Simulation summary

| Compound | Symmetry | System | Theory | Result |
|---|---|---|---|---|
| chalcopyrite AgInS2 | I-42d | Ag migration by the interstitial mechanism, charge: 1, path: the easiest | r2SCAN on a learned potential's paths | barrier height for migration 0.16 eV |
| orthorhombic O6 Sc1 Y3 | #36 | Mg_Y defect, site multiplicity 8, Wyckoff letter b, coordinates 0.2, 0.39, 0.05 | r2SCAN with HSE06 band edges | emission bandwidth at 300 K for electron capture by a center of charge 0 0.73 eV |